{"formula": "amorphous oxide of Ga and Zn in the atomic ratio 5:1", "case": "Ga atom (neighbours O at 1.82, 1.87 and 1.89 Å; nearest metal Ga at 2.83 Å; 1.71 Å from the defect) with the most spin in its sphere at an O vacancy (charge +1; the missing O was bonded to 3 Ga and 1 Zn; nearest metals Ga at 1.7 Å, Ga at 2.1 Å, Ga at 2.1 Å, Zn at 2.7 Å and Ga at 3.5 Å)", "xc": "HSE06 on r²SCAN geometries", "remark": "not checked against measurements; a learned potential made the glass; this method's Ga and In couplings were 30 to 70% too small in two measured radicals; the isotropic part lacks core polarization; this form is never the stable one in HSE06", "isotropic average Tr(A)/3 of the ⁶⁹Ga hyperfine tensor [MHz]": 1595, "smallest-magnitude principal value of the ⁶⁹Ga hyperfine tensor [MHz]": 1524, "principal value of A(⁶⁹Ga) with the second-largest magnitude [MHz]": 1525, "largest-magnitude principal value of the ⁶⁹Ga hyperfine tensor [MHz]": 1735}
{"formula": "amorphous In-Ga-Zn oxide (In:Ga:Zn = 1:3:2)", "case": "Ga atom (neighbours O at 1.82, 1.82 and 1.83 Å; nearest metal Zn at 2.84 Å; 1.92 Å from the defect) with the most spin in its sphere at an O vacancy (charge +1; the missing O was bonded to 2 Ga and 1 Zn; nearest metals Ga at 1.8 Å, Ga at 1.9 Å, Zn at 2.7 Å, Ga at 3.5 Å and Zn at 3.6 Å)", "xc": "HSE06 on r²SCAN geometries", "remark": "not checked against measurements; a learned potential made the glass; this method's Ga and In couplings were 30 to 70% too small in two measured radicals; the isotropic part lacks core polarization; this form is never the stable one in HSE06", "isotropic average Tr(A)/3 of the ⁶⁹Ga hyperfine tensor [MHz]": 946, "smallest-magnitude principal value of the ⁶⁹Ga hyperfine tensor [MHz]": 888, "principal value of A(⁶⁹Ga) with the second-largest magnitude [MHz]": 893, "largest-magnitude principal value of the ⁶⁹Ga hyperfine tensor [MHz]": 1057}
{"formula": "amorphous In-Ga-Zn oxide (In:Ga:Zn = 5:1:3)", "case": "metal with the most spin at an O vacancy (charge +1)", "xc": "LAK on r²SCAN geometries", "remark": "not checked against measurements; a learned potential made the glass; the isotropic part lacks core polarization; such forms are almost never the stable ones; some sites may ionize in a larger cell; some sites aren't minima in HSE06", "isotropic ⁶⁹Ga hyperfine coupling (mean over 4 sites where that is Ga) [MHz]": 1016, "isotropic ⁶⁹Ga hyperfine coupling (lowest of 4 sites where that is Ga) [MHz]": 585, "isotropic ⁶⁹Ga hyperfine coupling (highest of 4 sites where that is Ga) [MHz]": 1380, "scatter (1σ) of the isotropic ⁶⁹Ga hyperfine coupling (over 4 sites where that is Ga) [MHz]": 344}
{"formula": "amorphous InGaZnO4 generated with a cooling rate of 270 K/ps", "case": "Ga atom (neighbours O at 1.84, 1.85, 1.86 and 1.93 Å; nearest metal Zn at 2.92 Å; 4.05 Å from the defect) at an O vacancy (charge +1; the missing O was bonded to 1 In and 2 Ga; nearest metals Ga at 1.5 Å, Ga at 1.7 Å, In at 2.4 Å, In at 3.4 Å and In at 3.7 Å)", "xc": "HSE06 on r²SCAN geometries", "remark": "not checked against measurements; a learned potential made the glass; this method's Ga and In couplings were 30 to 70% too small in two measured radicals; the isotropic part lacks core polarization; this form is never the stable one in HSE06", "isotropic average Tr(A)/3 of the ⁶⁹Ga hyperfine tensor [MHz]": 93.0, "smallest-magnitude principal value of the ⁶⁹Ga hyperfine tensor [MHz]": 88.0, "principal value of A(⁶⁹Ga) with the second-largest magnitude [MHz]": 88.0, "largest-magnitude principal value of the ⁶⁹Ga hyperfine tensor [MHz]": 102}
{"formula": "amorphous oxide with a metal composition of In:Ga:Zn = 2:1:1", "case": "Ga atom (neighbours O at 1.78, 1.80 and 1.85 Å; nearest metal In at 3.04 Å; 2.18 Å from the defect) at an O vacancy (charge +1; the missing O was bonded to 3 In and 1 Ga; nearest metals In at 1.9 Å, Ga at 2.2 Å, In at 2.7 Å, In at 3.4 Å and In at 3.6 Å)", "xc": "DFT-r2SCAN", "remark": "not checked against measurements; a learned potential made the glass; this method's Ga and In couplings were 30 to 70% too small in two measured radicals; the isotropic part lacks core polarization; this form is never the stable one in HSE06", "isotropic average Tr(A)/3 of the ⁶⁹Ga hyperfine tensor [MHz]": 546, "smallest-magnitude principal value of the ⁶⁹Ga hyperfine tensor [MHz]": 504, "principal value of A(⁶⁹Ga) with the second-largest magnitude [MHz]": 505, "largest-magnitude principal value of the ⁶⁹Ga hyperfine tensor [MHz]": 630}
{"formula": "amorphous oxide of In and Ga in the atomic ratio 3:1", "case": "Ga atom (neighbours O at 1.81, 1.83 and 1.89 Å; nearest metal In at 2.97 Å; 1.86 Å from the defect) with the most spin in its sphere at an O vacancy (charge +1; the missing O was bonded to 3 In and 1 Ga; nearest metals Ga at 1.9 Å, In at 2.1 Å, In at 2.4 Å, In at 2.5 Å and In at 3.7 Å)", "xc": "LAK on r²SCAN geometries", "remark": "not checked against measurements; a learned potential made the glass; the isotropic part lacks core polarization; this form is never the stable one in HSE06", "isotropic average Tr(A)/3 of the ⁶⁹Ga hyperfine tensor [MHz]": 1025, "smallest-magnitude principal value of the ⁶⁹Ga hyperfine tensor [MHz]": 966, "principal value of A(⁶⁹Ga) with the second-largest magnitude [MHz]": 969, "largest-magnitude principal value of the ⁶⁹Ga hyperfine tensor [MHz]": 1139}
{"formula": "amorphous oxide of Ga and Zn in the atomic ratio 1:1", "case": "Ga atom (neighbours O at 1.86, 1.91 and 2.07 Å; nearest metal Zn at 3.17 Å; 1.57 Å from the defect) with the most spin in its sphere at an O vacancy (charge +1; the missing O was bonded to 2 Ga and 1 Zn; nearest metals Ga at 1.6 Å, Zn at 2.6 Å, Ga at 2.7 Å, Ga at 3.1 Å and Zn at 3.2 Å)", "xc": "DFT-r2SCAN", "remark": "not checked against measurements; a learned potential made the glass; this method's Ga and In couplings were 30 to 70% too small in two measured radicals; the isotropic part lacks core polarization; this form is never the stable one in HSE06", "isotropic average Tr(A)/3 of the ⁶⁹Ga hyperfine tensor [MHz]": 4176, "smallest-magnitude principal value of the ⁶⁹Ga hyperfine tensor [MHz]": 4105, "principal value of A(⁶⁹Ga) with the second-largest magnitude [MHz]": 4105, "largest-magnitude principal value of the ⁶⁹Ga hyperfine tensor [MHz]": 4319}
{"formula": "amorphous In-Ga-Zn oxide (In:Ga:Zn = 1:4:1)", "case": "Ga atom (neighbours O at 1.83, 1.86, 1.86 and 1.89 Å; nearest metal Ga at 2.82 Å; 2.0 Å from the defect) at an O vacancy (charge +1; the missing O was bonded to 1 In and 2 Ga; nearest metals Ga at 1.8 Å, Ga at 2.0 Å, In at 3.1 Å, Ga at 3.2 Å and Zn at 3.3 Å)", "xc": "LAK on r²SCAN geometries", "remark": "not checked against measurements; a learned potential made the glass; the isotropic part lacks core polarization; this form is never the stable one in HSE06", "isotropic average Tr(A)/3 of the ⁶⁹Ga hyperfine tensor [MHz]": 78.0, "smallest-magnitude principal value of the ⁶⁹Ga hyperfine tensor [MHz]": 65.0, "principal value of A(⁶⁹Ga) with the second-largest magnitude [MHz]": 68.0, "largest-magnitude principal value of the ⁶⁹Ga hyperfine tensor [MHz]": 101}
{"formula": "amorphous oxide with a metal composition of In:Ga:Zn = 1:3:6", "case": "Ga atom (neighbours O at 1.81, 1.84, 1.87 and 1.88 Å; nearest metal Zn at 2.89 Å; 2.83 Å from the defect) at interstitial H (charge 0; as H on metal; nearest metals Zn at 1.7 Å, Zn at 1.7 Å, Ga at 2.8 Å, Zn at 2.8 Å and Zn at 3.1 Å)", "xc": "HSE06 on r²SCAN geometries", "remark": "a learned potential made the glass; the structure isn't a minimum in HSE06; this method's Ga and In couplings were 30 to 70% too small in two measured radicals; the isotropic part lacks core polarization; this form is never the stable one in HSE06", "isotropic average Tr(A)/3 of the ⁶⁹Ga hyperfine tensor [MHz]": -32.1, "smallest-magnitude principal value of the ⁶⁹Ga hyperfine tensor [MHz]": -31.6, "principal value of A(⁶⁹Ga) with the second-largest magnitude [MHz]": -32.0, "largest-magnitude principal value of the ⁶⁹Ga hyperfine tensor [MHz]": -32.6}
{"formula": "Ga2O3 in the amorphous state", "case": "Ga atom (neighbours O at 1.82, 1.85, 1.86 and 1.91 Å; nearest metal Ga at 3.01 Å; 4.0 Å from the defect) at an O vacancy holding one H (charge 0; as H on metal; the missing O was bonded to 3 Ga; nearest metals Ga at 1.8 Å, Ga at 2.0 Å, Ga at 2.6 Å, Ga at 2.7 Å and Ga at 3.0 Å)", "xc": "DFT-r2SCAN", "remark": "not checked against measurements; a learned potential made the glass; it may ionize in a larger cell; this method's Ga and In couplings were 30 to 70% too small in two measured radicals; the isotropic part lacks core polarization; this form is never the stable one in HSE06", "isotropic average Tr(A)/3 of the ⁶⁹Ga hyperfine tensor [MHz]": 134, "smallest-magnitude principal value of the ⁶⁹Ga hyperfine tensor [MHz]": 132, "principal value of A(⁶⁹Ga) with the second-largest magnitude [MHz]": 133, "largest-magnitude principal value of the ⁶⁹Ga hyperfine tensor [MHz]": 136}
{"formula": "amorphous In-Ga oxide (In:Ga = 1:5)", "case": "Ga atom (neighbours O at 1.88, 1.89, 1.97 and 2.02 Å; H at 1.68 Å; nearest metal Ga at 2.96 Å; 1.68 Å from the defect) at an O vacancy holding two H (charge +1; as two H on metals; the missing O was bonded to 1 In and 3 Ga; nearest metals Ga at 2.1 Å, Ga at 2.3 Å, In at 2.3 Å, Ga at 2.9 Å and In at 3.6 Å)", "xc": "DFT-r2SCAN", "remark": "a learned potential made the glass; the structure isn't a minimum in HSE06; this method's Ga and In couplings were 30 to 70% too small in two measured radicals; the isotropic part lacks core polarization; this form is never the stable one in HSE06", "isotropic average Tr(A)/3 of the ⁶⁹Ga hyperfine tensor [MHz]": 32.0, "smallest-magnitude principal value of the ⁶⁹Ga hyperfine tensor [MHz]": 27.5, "principal value of A(⁶⁹Ga) with the second-largest magnitude [MHz]": 29.4, "largest-magnitude principal value of the ⁶⁹Ga hyperfine tensor [MHz]": 39.0}
{"formula": "amorphous oxide of Ga and Zn in the atomic ratio 2:1", "case": "Ga atom (neighbours O at 1.84, 1.87 and 1.88 Å; nearest metal Zn at 2.80 Å; 2.07 Å from the defect) with the most spin in its sphere at an O vacancy (charge +1; the missing O was bonded to 2 Ga and 1 Zn; nearest metals Zn at 1.9 Å, Ga at 2.1 Å, Ga at 2.3 Å, Ga at 3.5 Å and Zn at 3.8 Å)", "xc": "HSE06 on r²SCAN geometries", "remark": "not checked against measurements; a learned potential made the glass; this method's Ga and In couplings were 30 to 70% too small in two measured radicals; the isotropic part lacks core polarization; this form is never the stable one in HSE06", "isotropic average Tr(A)/3 of the ⁶⁹Ga hyperfine tensor [MHz]": 1554, "smallest-magnitude principal value of the ⁶⁹Ga hyperfine tensor [MHz]": 1483, "principal value of A(⁶⁹Ga) with the second-largest magnitude [MHz]": 1484, "largest-magnitude principal value of the ⁶⁹Ga hyperfine tensor [MHz]": 1697}
{"formula": "amorphous oxide of In and Ga in the atomic ratio 1:2", "case": "Ga atom (neighbours O at 1.81, 1.83, 1.89 and 1.89 Å; nearest metal Ga at 2.99 Å; 4.85 Å from the defect) at an O vacancy holding one H (charge 0; as H on metal; the missing O was bonded to 2 Ga; nearest metals Ga at 1.6 Å, Ga at 1.9 Å, Ga at 2.6 Å, In at 3.2 Å and Ga at 3.5 Å)", "xc": "LAK on r²SCAN geometries", "remark": "not checked against measurements; a learned potential made the glass; it may ionize in a larger cell; the isotropic part lacks core polarization; this form is never the stable one in HSE06", "isotropic average Tr(A)/3 of the ⁶⁹Ga hyperfine tensor [MHz]": 73.6, "smallest-magnitude principal value of the ⁶⁹Ga hyperfine tensor [MHz]": 71.2, "principal value of A(⁶⁹Ga) with the second-largest magnitude [MHz]": 71.3, "largest-magnitude principal value of the ⁶⁹Ga hyperfine tensor [MHz]": 78.5}
{"formula": "amorphous oxide with a metal composition of In:Ga:Zn = 1:2:1", "case": "Ga atom (neighbours O at 1.80, 1.85 and 1.89 Å; nearest metal Ga at 2.83 Å; 1.79 Å from the defect) with the most spin in its sphere at an O vacancy (charge +1; the missing O was bonded to 3 Ga; nearest metals Ga at 1.8 Å, Ga at 1.8 Å, Ga at 2.4 Å, Ga at 3.3 Å and Zn at 3.4 Å)", "xc": "DFT-r2SCAN", "remark": "not checked against measurements; a learned potential made the glass; this method's Ga and In couplings were 30 to 70% too small in two measured radicals; the isotropic part lacks core polarization; this form is never the stable one in HSE06", "isotropic average Tr(A)/3 of the ⁶⁹Ga hyperfine tensor [MHz]": 1176, "smallest-magnitude principal value of the ⁶⁹Ga hyperfine tensor [MHz]": 1117, "principal value of A(⁶⁹Ga) with the second-largest magnitude [MHz]": 1120, "largest-magnitude principal value of the ⁶⁹Ga hyperfine tensor [MHz]": 1292}
{"formula": "amorphous oxide with a metal composition of In:Ga:Zn = 2:3:1", "case": "Ga atom (neighbours O at 1.84, 1.85, 1.89 and 1.92 Å; nearest metal Zn at 3.03 Å; 4.39 Å from the defect) at an O vacancy (charge +1; the missing O was bonded to 1 In and 2 Ga; nearest metals Ga at 1.8 Å, Ga at 2.0 Å, In at 2.3 Å, Ga at 3.4 Å and Zn at 3.6 Å)", "xc": "LAK on r²SCAN geometries", "remark": "not checked against measurements; a learned potential made the glass; the isotropic part lacks core polarization; this form is never the stable one in HSE06", "isotropic average Tr(A)/3 of the ⁶⁹Ga hyperfine tensor [MHz]": 76.9, "smallest-magnitude principal value of the ⁶⁹Ga hyperfine tensor [MHz]": 74.2, "principal value of A(⁶⁹Ga) with the second-largest magnitude [MHz]": 74.4, "largest-magnitude principal value of the ⁶⁹Ga hyperfine tensor [MHz]": 82.1}
{"formula": "amorphous oxide with a metal composition of In:Ga:Zn = 1:1:2", "case": "Ga atom (neighbours O at 1.85, 1.85, 1.88 and 1.89 Å; nearest metal Ga at 2.74 Å; 5.07 Å from the defect) at an O vacancy (charge +1; the missing O was bonded to 1 In, 1 Ga and 2 Zn; nearest metals In at 1.8 Å, Zn at 2.4 Å, Zn at 2.4 Å, Ga at 2.7 Å and Zn at 3.4 Å)", "xc": "DFT-r2SCAN", "remark": "not checked against measurements; a learned potential made the glass; this method's Ga and In couplings were 30 to 70% too small in two measured radicals; the isotropic part lacks core polarization; this form is never the stable one in HSE06", "isotropic average Tr(A)/3 of the ⁶⁹Ga hyperfine tensor [MHz]": 47.8, "smallest-magnitude principal value of the ⁶⁹Ga hyperfine tensor [MHz]": 44.1, "principal value of A(⁶⁹Ga) with the second-largest magnitude [MHz]": 44.5, "largest-magnitude principal value of the ⁶⁹Ga hyperfine tensor [MHz]": 54.7}